Os_Hf in monoclinic HfO2 in P21/c, no. 14 (charge +3, spin 1/2, about C1 symmetry, nucleus: O with 1 Os at 1.94 Å and 3 Hf at 2.27 to 2.43 Å, 1.94 Å from the atom with the most spin) was studied in r2SCAN on HSE06 geometries, where its ¹⁷O NQCC equals -6.33 MHz and its spin-up minus spin-down electron count in the atom's Voronoi cell equals 0.083 electrons. Within r2SCAN on HSE06 geometries, the H_i–F_O center in θ-Al2O3 (charge +1, spin 1/2, on the O site with 3 Al at a mean 1.83 Å, about C1 symmetry, nucleus: O with 4 Al at 1.77 to 2.00 Å, 2.25 Å from the atom with the most spin) (remark: this charge is never the stable one) is found to have a ¹⁷O NQCC of -0.77 MHz and a spin-up minus spin-down electron count in the atom's Voronoi cell of 0.034 electrons. Within r2SCAN on HSE06 geometries, the La_Hf–F_O center in ordered Hf0.5Zr0.5O2 in Pc, no. 7 (polar orthorhombic phase, Hf and Zr in alternate (001) planes, charge -1, spin 1/2, on the O site with 1 Hf and 2 Zr at a mean 2.11 Å, about C1 symmetry, nucleus: O with 2 Zr at 2.14 to 2.15 Å and 2 Hf at 2.14 to 2.19 Å, 2.15 Å from the atom with the most spin) is found to have a ¹⁷O NQCC of -0.81 MHz and a spin-up minus spin-down electron count in the atom's Voronoi cell of 0.085 electrons. Within r2SCAN on HSE06 geometries, Cl on O's site next to Nb on Zr's site in monoclinic ZrO2 in P21/c (charge 0, spin 1, on the O site with 3 Zr at a mean 2.09 Å, about C1 symmetry, nucleus: O with 3 Zr at 2.14 to 2.22 Å and 1 Nb at 2.18 Å, 2.18 Å from the atom with the most spin) is found to have a ¹⁷O NQCC of 0.58 MHz and a spin-up minus spin-down electron count in the atom's Voronoi cell of 0.065 electrons.